formula  system  theory  remark  ³⁵Cl isotropic hyperfine coupling constant [MHz]  A$_{aniso}$(³⁵Cl) (A∥ = A$_{iso}$ + 2A_aniso) [MHz]
alpha-alumina  chlorine-vacancy pair (Cl$_\text{O}$–v$_\text{Al}$), charge +1, spin 1/2, about C1 symmetry, nucleus: Cl with 1 O at 1.67 Å and 2 Al at 2.55 to 2.57 Å, part of the defect, 2.26 Å from the atom with the most spin  DD-PBE0 on HSE06 geometries  the ground state is unsure; the isotropic part lacks core polarization  91.1  36.5